DFT results

Sn(NMe2)4 adsorbed on amorphous SiO2 with 4.1 OH per nm², coverage 0.69 per nm², reacted: SnC8H25N4 (with H from the surface, on O); ωB97M-V//r²SCAN+rVV10 (remark: the same calculation in r2SCAN+rVV10 missed its lab check; one small patch, and a learned potential made the glass; the surface is metastable, as it has a lower form; other products may be lower); reactive adsorption energy from the gas (negative if exothermic): -2.04 eV